With PBEsol ΔSCF on r2SCAN+rVV10 geometries, we obtain for a surface Ti atom (bonded to 6 N, and to N of the adsorbate; 0.8 Å below the adsorbate-free surface's top heavy atom) beside adsorbed atomic N on NH-terminated TiN(111) (1 ML of NH on the sites of the next N layer) (adsorbate coverage of 1.08 per nm²) (remark: its lab check passed, but had no case like this; an idealized termination; a bond of the surface opens) a Ti 2p3/2 binding energy shift relative to the substrate peak of 0.12 eV.
With PBEsol ΔSCF on r2SCAN+rVV10 geometries, we obtain for a Ti atom (in C8H20N2Ti; bonded to 2 N, and to 2 O of the surface) of the adsorbed product of the step O-H* + O-Ti(NEt2)3* → (O)2Ti(NEt2)2* + HNEt2 (earlier: Ti(NEt2)4 binds at O-H and loses NEt2 as HNEt2) on surface-hydroxylated anatase TiO2(001) (4.7 OH_t/nm²) (adsorbate coverage of 0.78 per nm²) (remark: its lab check passed, but had no case like this; the real surface's full reconstruction is left out; the product may have lower forms; less sure for a transition metal in a compound) a Ti 2p3/2 binding energy shift relative to the substrate peak of -1.45 eV.